Simulation summary

## Ti2Hf3S4Se6, neutral Hf on the Ti site (Hf_Ti) (next to 4 S and 2 Se) in a sheet, 30 atoms/cell
DFT-HSE06 results
calculated width of the largest electronic gap close to EF: 1.022 eV
calculated energy separation between the highest filled and lowest empty states: 1.022 eV

## Heusler Co2MnGe, Sb-for-Mn substitution (Sb_Mn), substituted fraction x = 1/8
DFT-r2SCAN results
energy of substitution: 2.5 eV